* La$_2$RuCu$_3$Sn$_4$ [P$\bar{4}$m2]: r2SCAN net magnetic moment μ 0.00 μ_B/atom